Calculations on the (110) surface of Sc4V23GaGe24 [C2] with DFT (r2SCAN) yield a surface energy per unit area of 1.72 J m⁻².
Calculations on the (102) surface of orthorhombic Sr2Si [Pnma] with DFT (r2SCAN) yield a surface energy per unit area of 0.69 J m⁻².
With r²SCAN+U, we obtain for the (110) surface plane of Fe9Ti7O24 [P1] a surface energy per unit area of 0.82 J m⁻².
Calculations on the (010) surface plane of Ca3C3Cl2 [Cmcm] with r²SCAN+rVV10 yield a surface energy per unit area of 0.77 J m⁻².
Calculations on the (100) surface plane of half-Heusler NiZnSb (NM calculation) with DFT (r2SCAN) yield a surface energy per unit area of 1.25 J m⁻².
With r²SCAN+rVV10, we obtain for the (111) surface plane of SrPd4Bi12 [Im-3] a surface energy per unit area of 0.71 J m⁻².
With DFT (r2SCAN), we obtain for the (0001) surface plane of Nb3C2 [R-3m] a surface energy per unit area of 2.39 J m⁻².
Calculations on the (0001) surface plane of SrBi2O6 [P-31m] with DFT (r2SCAN) yield a surface energy per unit area of 0.73 J m⁻².
Calculations on the (010) surface plane of monoclinic Cu2GeS3 with DFT (r2SCAN) yield a surface energy per unit area of 0.48 J m⁻².
With DFT (r2SCAN), we obtain for the (011) surface of HfGe [Immm] a surface energy per unit area of 1.31 J m⁻².
With r²SCAN+rVV10, we obtain for the (001) surface of Bi2In4S9 [P21/m] a surface energy per unit area of 0.58 J m⁻².
Calculations on the (10-13) surface of YGaGe [P63/mmc] with DFT (r2SCAN) yield a surface energy per unit area of 0.70 J m⁻².